DFT results

Compound  Symmetry  Case  Method  Density of states within about 0.4 eV of the Fermi energy [states/eV per atom]
PdIn  Pm-3m  Ti substituting for In, 12.5% Ti  DFT-HSE06  0.361
NbZrCN  P4mm, #99  Hf-on-Nb substitution (HfNb) (next to 1 C and 5 N), doped with 12.5% hafnium  DFT-r2SCAN  0.334
Ir$_3$Co$_5$Ti$_4$  Pm, #6  -  DFT-r2SCAN  0.864
Au5Zn2  C2/c  -  DFT-HSE06  0.215